Computed values

K2CaSe2 [P-3m1, no. 164] was studied in r²SCAN, where its conduction-band effective mass equals 0.28 m_0.

Within r²SCAN, Ba3As2S8 [P-3m1, no. 164] (+1.5% (0001) biaxial strain, out-of-plane dimension fixed) is found to have a conduction-band effective mass of 0.43 m_0.

LiP3O8 [C2/m] was studied in PBEsol (remark: doubtful), where its conduction-band effective mass equals 0.81 m_0.

Within r²SCAN, Sn2Pb5S7 [Immm, no. 71] (remark: doubtful: the gap is so narrow that the bands may be inverted) is found to have a conduction-band effective mass of 0.12 m_0.

LuSrF5 [C2/c, no. 15] was studied in BLYP, where its conduction-band effective mass equals 0.59 m_0.

Within r²SCAN, RhKSe2 [R-3m, no. 166] (-2% uniaxial deformation along [0001]) is found to have a conduction-band effective mass of 0.34 m_0.

Within LDA, C22H12O4 [P-1, no. 2] is found to have a conduction-band effective mass of 2.99 m_0.

S [C2221, no. 20] was studied in LDA, where its conduction-band effective mass equals 0.58 m_0.

Mg3Zn3Se2Te4 [Cm, no. 8] was studied in PBEsol, where its conduction-band effective mass equals 0.13 m_0.

TeAsBr [P21/m, no. 11] was studied in vdW-DF-cx, where its conduction-band effective mass equals 0.26 m_0.

MgPSe3 [R-3] was studied in LDA, where its conduction-band effective mass equals 0.58 m_0.

NaNCO [R3m] (+1.2% biaxial strain in the (0001) plane) was studied in LDA, where its conduction-band effective mass equals 0.62 m_0.

Within rVV10, C3H3BrN2Se3 [P21/m] is found to have a conduction-band effective mass of 1.74 m_0.

Within r²SCAN, Bi3SbO2S4 [Cm, no. 8] (P = 4.5 GPa) is found to have a conduction-band effective mass of 0.27 m_0.

C5H4N2O2 [P21/m, no. 11] was studied in LDA, where its conduction-band effective mass equals 3.06 m_0.

chalcopyrite GaAgTe2 (biaxial ε∥ = +0.5%, (001) plane) was studied in MS-PBEl, where its conduction-band effective mass equals 0.05 m_0.